- Tl6ZnCs6Ge6 (space group R-3): HSE06 hybrid DFT calculated smallest direct band-gap energy Eg,dir 1.18 eV, calculated electronic band gap Eg with SOC included 1.08 eV
- ternary skutterudite Ge3Ir2Se3 (space group R-3): HSE06 hybrid DFT calculated smallest direct band-gap energy Eg,dir 1.44 eV
- PtLiAsO5 (space group C2/c): HSE06 hybrid DFT calculated smallest direct band-gap energy Eg,dir 4.00 eV
- SnPtSe4 (space group P-3m1): HSE06+D3 calculated smallest direct band-gap energy Eg,dir 1.34 eV, theoretical density 7.95 g cm⁻³, E_hull (compound itself excluded from the hull) 28 meV/atom